First-principles data

With DFT (PBE), we obtain for the point defect Ga_Si (site 4 of 4) in NiPtIr2Si4 (Pm) (12.5% Ga doping) a lattice constant a of 5.460 Å, a lattice constant b of 3.460 Å, a lattice constant c of 6.102 Å, a mean distance from the doped site to its 8 nearest neighbours of 2.633 Å and a change in volume per atom of 1.264 %.